Calculated properties

Q: What does rev-vdW-DF2 give for RuH(PF$_3$)(a) → RuH(a) + PF$_3$(a), RuAl(110), Al/Ru termination (remark: the saddle has no imaginary mode on a rigid slab)?
A: The Ru-F distance in the transition state (breaking bond) is 3.02 Å, the net Bader charge on the adsorbate in the transition state is -0.72 e and the zero-point correction to the forward barrier is -0.01 eV.

Task: estimate the HSE result for the point defect Au$_{Zr}$ in monoclinic ZrO$_2$ (charge 0, spin 1/2, about C1 symmetry, nucleus: O with 2 Zr at 2.08 to 2.12 Å and 1 O at 2.38 Å, with the most spin) (remark: this charge is never the stable one).
Answer: principal ¹⁷O hyperfine value (smallest in size) 74.1 MHz, principal ¹⁷O hyperfine value (middle in size) 76.3 MHz, principal ¹⁷O hyperfine value (largest in size) -284 MHz and core-polarization part of the isotropic ¹⁷O hyperfine coupling 103 MHz

Q: What does ωB97M-V//PBE0-D3(BJ) give for the gas-phase reaction Mo(OMe)4 → MoH(OMe)3 + HCHO (remark: not checked against measurements; a ground state's spin is unsure)?
A: The Gibbs energy of reaction at 500 K and 1 bar is 44 kJ/mol and the Gibbs energy of reaction at 700 K and 1 bar is 5 kJ/mol.

Task: estimate the HSE result for the point defect Cr$_{W}$ in 2H-WSe$_2$ (remark: this method missed its lab check on levels).
Answer: emission width at 300 K (hole capture at charge -1) 0.18 eV

Q: What does LDA on r²SCAN+rVV10 geometries give for a shorted capacitor of tetragonal (P4mm) BaTiO3 (001) on SrO-ended SrRuO3(001) and under Pd(001) (17 cation planes thick, ending in TiO2, cubic perovskite SrRuO3 and fcc Pd strained to fit the film, abrupt single-domain model, polarized away from the top interface, reached by spontaneous reversal from the opposite polarity) (remark: not checked against measurements; sensitive to spin; a band edge is near the Fermi level in r2SCAN+rVV10, so carriers may spill into the film)?
A: The out-of-plane electric field in the film (negative if it opposes the polarization) is -1.1 MV/cm.

Task: estimate the r²SCAN+rVV10 result for the band of the bend of OH bonded to two Al and Hf (the higher in wavenumber of 2 such; 2 modes per cell) at the reacting site after the step O-H* + HfBr4 → O-HfBr3* + HBr on α-Al$_2$O$_3$(0001) (hydroxylated, bridging OH: 15.3 nm⁻²) (simulation cell of 1.4 nm²) (remark: such values missed their lab check in r2SCAN+rVV10; the product may have lower forms).
Answer: harmonic wavenumber of the band's lowest mode 1105 cm-1 and harmonic wavenumber of the band's highest mode 1114 cm-1

Task: estimate the r²SCAN + harmonic transition-state theory result for Cl diffusing interstitially in W$_2$C (P-31m, No. 162) (fast-diffusion direction, parallel to the (001) plane) (remark: not checked against measurements; the barrier for three-dimensional diffusion is at rougher settings; most of the impurity would be trapped at vacancies, so a measured diffusivity would be lower; reaching this path from the most stable site may cost more).
Answer: log10 of the diffusivity in m²/s (100 °C) -23.3, log10 of the diffusivity in m²/s (400 °C) -15.8, log10 of the diffusivity in m²/s (800 °C) -12.3, activation energy of diffusion (Arrhenius slope at 400 °C) 1.25 eV and log10 of the diffusion prefactor D0 in m²/s (400 °C) -6.4

Task: estimate the HISS result for near-interface O vacancy in HfSiO$_4$/Si(001) (2.7 Å into the amorphous HfSiO4 from interface 1, the upper (001) face of Si against HfSiO4, total charge 0, reaction: the O vacancy + H2 → 2 H on its cations) (remark: one path at one site in one model; an end point may not be fully relaxed; not checked against measurements).
Answer: energy of the initial state relative to the neutral site alone and H2 in the gas 0.15 eV

Task: estimate the HSE06 on r²SCAN+rVV10 geometries result for Te-doped 2H-WSe$_2$ (P63/mmc, 6.25% of Se sites substituted, 2.0×10²¹ cm⁻³) (layered bulk, neutral dopants in a periodic supercell, undoped r2SCAN+rVV10 lattice parameters, without SOC) (remark: not checked against measurements).
Answer: shift of the valence band edge on doping (aligned at the host's cores) 0.021 eV, spectral weight kept by the valence band edge 98 %, share of the valence band edge on Te 1.5 %, shift of the conduction band edge on doping (aligned at the host's cores) -0.040 eV, spectral weight kept by the conduction band edge 98 % and share of the conduction band edge on Te 4.6 %

Q: What does DLPNO-CCSD(T)/CBS//B3LYP-D4 plus ωB97M-V/SMD solvation give for the aqueous oxidation of the Si-Si bond of SiHF2-SiH3 (a cluster model of silicon) by H2O2 with HF (3 further explicit waters, etchant at 1 mol/L, its parts already together, multistep oxidation) (remark: this method missed its lab check; the change with temperature is unreliable)?
A: The log10 of the Eyring rate per bond in s⁻¹ (80 °C, 1 mol/L of preassociated etchant) is 2.2.

Task: estimate the PBEsol on rescaled r²SCAN geometries result for a freestanding [110]-oriented nanowire, 0.59 nm in diameter, of TaN (Fm-3m, No. 225) (8 atoms/cell, cell formula Ta$_4$N$_4$) (remark: not checked against measurements).
Answer: excess energy over the bulk crystal (0 K) 1.021 eV/atom and excess energy per nominal surface area (0 K) 2.29 J/m²

Q: What does ωB97X-D3(BJ) give for the transition state of the gas-phase reaction HfCp2Cl2 + Si(NH2)4 → Hf(NH2)Cp2Cl + SiCl(NH2)3 (singlet path; second reactant: a molecular model of an amino group; surface modeled: silicon nitride)?
A: The Si-Cl distance (forming bond) is 2.12 Å and the Si-Cl Mayer bond order (forming bond) is 0.92.

Task: estimate the HSE06-D3(BJ)//r²SCAN+rVV10 result for the reaction Al(CH3)3(g) → Al(CH3)2* + CH3* (dissociative adsorption; Al(CH3)2 goes to the N rest atom and CH3 to the Al adatom) at an adatom and the nearest rest atom (bare Al and bare N) on clean AlN(000-1) surface with aluminum adatoms in a (2×2) arrangement (surface supercell of 1.00 nm²) (remark: not checked against measurements; other bonds change too).
Answer: reaction energy (from the separated reactants to the product) -5.95 eV

Task: estimate the rev-vdW-DF2//r²SCAN+rVV10 result for the reaction Cu* + Cl* + CH3OH(g) → Cu vacancy + Cu(OCH3)(g) + HCl(g) at a top Cu atom (originally bonded to 3 Cl) on CuCl(110) (1.60 nm² cell) (remark: r2SCAN+rVV10 missed its lab check on which materials etch; the whole slab distorted, so it may not be the real surface).
Answer: overall reaction energy per atom removed 3.74 eV

Q: What does PBEsol on rescaled r²SCAN geometries give for HfSi$_2$ (Cmcm, No. 63) (remark: not checked against measurements)?
A: The bulk ballistic conductance per area at 300 K (along [100]) is 0.375 ×10¹⁵ S/m².

Task: estimate the r²SCAN+rVV10 result for a C atom (in C8H25HfN4; bonded to 3 H and N; one of 8 alike) of reacted Hf(NMe2)4 (turned into C8H25HfN4 (with H from the slab, on In and O)) on surface-hydroxylated bixbyite-structured In$_2$O$_3$(111) bearing 3.4 bridge-bonded OH per nm² (adsorbed at an areal density of 0.56/nm²) (remark: other products may be lower).
Answer: shortest bond length C-H 1.09 Å, longest bond length C-H 1.10 Å, bond length C-N 1.45 Å and height above the adsorbate-free surface's top heavy atom 3.4 Å